Simulation summary

- amorphous InGaZnO4 (cooled at 3 K/ps), O atom (bonded to 2 In, 1 Ga and 1 Zn at 1.93 to 2.24 Å), defect-free, quenched sample 5: LAK on r²SCAN geometries (remark: such values missed their lab check; a learned potential made the glass; the sign means little, as η is near 1) quadrupole coupling C_Q of ¹⁷O 1.88 MHz